| Crystal | Space group | Case | Functional | Remark | Result |
|---|---|---|---|---|---|
| CH3N(CH)N(a) → CH3NN(a) + CH(a) on the platinum (111) surface | - | - | optB88-vdW//rev-vdW-DF2 | the same calculation in rev-vdW-DF2 missed its lab check | activation barrier from the adsorbed reactant 0.75 eV |
| Al2Lu | Fd-3m | Al interstitial (Al_i), Al-Al split interstitial at an Al site, axis close to ⟨10-1⟩ | RPBE + dilute-defect thermodynamics with r2SCAN vibrations | not checked against measurements | log10 of the equilibrium concentration per lattice site at 400 °C (stoichiometric crystal) -25.8; log10 of the equilibrium concentration per lattice site at 400 °C (0.2 at.% excess Al) -23.4; log10 of the equilibrium concentration per lattice site at 400 °C (0.2 at.% excess Lu) -28.2 |
| amorphous indium gallium zinc oxide with an atomic ratio of In:Ga:Zn = 10:1:1 | - | O atom (bonded to 4 In; 3.79 Å from the defect) at an O vacancy holding one H (charge +1; as H on metal; the missing O was bonded to 3 In; nearest metals In at 2.0 Å, In at 2.3 Å, In at 2.4 Å, In at 3.1 Å and In at 3.6 Å) | r²SCAN | such values missed their lab check; a learned potential made the glass | quadrupole coupling C_Q of ¹⁷O -2.91 MHz; field-gradient asymmetry η 0.38 |
| [SiO2(OH)2]²⁻(aq) + C3H4O4(aq) ⇌ [Si(C3H2O4)(OH)4]²⁻(aq) | - | ligand, in any protonation state: malonate | r2SCAN-D4/SMD//B3LYP-D4 with no outer waters | not checked against measurements, and ωB97M-V/SMD's mean absolute error on binding constants is 8.1 log units | log10 of the equilibrium constant at 25 °C 22.1 |